Simulation summary

Q: What does DFT-PBEsol give for hexagonal LiInC₁₂ (lithium indium carbide) in P6/mmm, no. 191?
A: The average volume per atom is 11.3 Å³/atom.